Formula  Symmetry  System  Method  Remark  Result
theta-Al2O3  -  F-N pair (F_{O}–N_{O})  HSE06  -  total magnetisation (charge state +2) 0 μB; total magnetisation (charge state +1) 1 μB; total magnetisation (charge state 0) 0 μB; total magnetisation (charge state -2) 0 μB
GeSb4S7  No. 11  S-site N (N_{S}), site multiplicity 2, Wyckoff letter e, coordinates 0.26 0.25 0.46  HSE06  -  transition level (+1/-1) above Ev 0.62 eV; transition level (+1/-1) below Ec 1.00 eV
HfTi5C5 (20-1) surface  No. 12  top layer Ti, then HfC3 and, on the other side, top layer Ti3C2, then Ti  r2SCAN  -  mean surface excess energy per unit area 2.01 J m⁻²; mean direction-averaged surface stress (tensile positive) 3.1 N/m
wolframite-type ScNbO4  -  Sc-site Zr (Zr_{Sc}), defect formation energy minimized over growth conditions  r²SCAN with HSE06 band edges  further charges may be stable  formation energy with the Fermi level at midgap -1.36 eV
AlAs  -  B_{i} migration, q = -1  r2SCAN  -  migration barrier for 3D percolation 0.43 eV
V5Se4  C2/m  dilute Ni solute  r2SCAN  it replaces V; with a chemical potential of 0.0 eV for the replaced atom  solution energy relative to the elemental solute 0.98 eV
4H-SiC  -  v_{Si}-mediated B_{Si} diffusion, q = 0, unpaired electrons: 1  HSE06  -  (0 0 1) in-plane migration barrier 7.12 eV; highest TS energy among impurity hops 6.55 eV
Ba6TeSe2S3  C2/m  (71-2) surface, ending in Ba4TeSeS2 (out of Ba6TeSe2S3) over Ba6TeSe2S3, from the bulk band edges  HSE06  -  conduction band minimum below the vacuum level 2.16 eV